* MgHg2Zn3S6 (space group Cm, no. 8), Cu_Zn (site 3 of 3), 1 out of 6: PBEsol (remark: doubtful) net spin moment of the cell 0.105 μB, largest spin moment on one atom 0.034 μB
* MgZnHfSnO6 (space group R3, no. 146): SevenNet-0 (machine-learned potential) bulk modulus 161 GPa
* (1 1 0)-oriented VRuSi surface (space group F-43m, no. 216), film thickness 8.0 Å: PBEsol surface energy 2.1 J/m²
* In2GaPAs2 (space group P3m1), neutral P-on-Ga antisite, 24-atom cell, from the pure elements: LDA (remark: doubtful: it includes the strain energy of another functional's geometry) defect formation energy 1.8 eV
* YScInN3 (space group P3m1, no. 156), Ti_Sc, 1 out of 4: r²SCAN theoretical widest gap near the Fermi level 1.216 eV, theoretical gap between filled and empty levels 0.000 eV
* MoGeSi (space group I4mm, no. 107): PBE density of states within about 0.4 eV of the Fermi level 0.168 states/eV per atom
* (0 1 0)-oriented LaAu surface (space group Cmcm, no. 63), film thickness 17.0 Å: vdW-DF theoretical band gap 0.0 eV
* MgHgZnTe3 (space group Imm2, no. 44), Cl_Te (next to 2 Hg and 2 Zn), with 16.7% chlorine: PBEsol lattice constant a 4.377 Å, lattice constant b 4.458 Å, lattice constant c 19.71 Å, mean distance from the doped site to its 4 nearest neighbours 2.789 Å, change in volume per atom 0.522 %